| Compound | Space group | System | Method | Remark | Calculated band gap [eV] |
|---|---|---|---|---|---|
| Ba2 Cu1 Pt1 Sb2 | #38 | - | vdW-DF2 | - | 0.0 |
| Be2 Mg1 Se5 Zn2 | #160 | - | GW (G0W0@r²SCAN) | - | 3.5 |
| Ga2 O5 Zn2 | #160 | - | HSE | - | 3.0 |
| Cu2 La1 O4 Sc1 | #164 | - | GGA-PBEsol | - | 2.2 |
| Ge1 In2 Sn1 Sr3 | #44 | - | GGA-PBEsol | - | 0.0 |
| O1-NiO2 | #164 | strained +3% in shear between [11-20] and [0001] | HSE06+D3 | - | 2.6 |
| Ca2 O3 V1 | #71 | +0.8% [010] uniaxial strain | HSE | - | 3.6 |
| Ca1 Sn1 Te2 | #123 | - | GGA-PBEsol | - | 0.1 |
| NbWO4 | P-421m | - | GGA-PBEsol | - | 0.0 |
| Cl6 In1 La1 Li1 Na1 | #146 | - | r²SCAN0+SOC | doubtful: the step to a band edge, which was taken from another method's bands, may not hold here | 5.4 |
| MgCN2 | R-3m | - | TASK | - | 5.3 |
| ordered GaP0.5Sb0.5 | #115 | - | mBJ | - | 0.9 |
| O12 Sc2 W1 Y4 | #1 | - | DFT-LDA | - | 3.4 |
| Mo1 N4 Ti1 Zr2 | #65 | - | mTASK | - | 0.0 |
| Ge2 Sn1 | #164 | (0001)-plane biaxial strain: -0.5% | HSE | - | 0.0 |
| SnGe3Si6 | I-4m2 | -3% uniaxial strain along [110], other dimensions held | LAK | - | 0.6 |